Calculated properties

PBr5 (space group Pbcm), neutral O interstitial, 48-atom cell by r²SCAN0 => theoretical widest band gap in the vicinity of the Fermi level 3.114 eV, theoretical occupied-unoccupied gap 3.114 eV
CdLi₂GeO₄ (space group Pmn2₁), Hg dopant on a Cd site, 1 in 4 by DD-PBE0 => theoretical widest band gap in the vicinity of the Fermi level 4.519 eV, theoretical occupied-unoccupied gap 4.519 eV
AcHBrI (space group R3m) by DD-r²SCANH => theoretical widest band gap in the vicinity of the Fermi level 5.630 eV, theoretical occupied-unoccupied gap 5.630 eV
AlTiNbO6 (space group Cc), Cd substituting for Al, 1 in 4 by r²SCAN (remark: doubtful) => theoretical widest band gap in the vicinity of the Fermi level 2.183 eV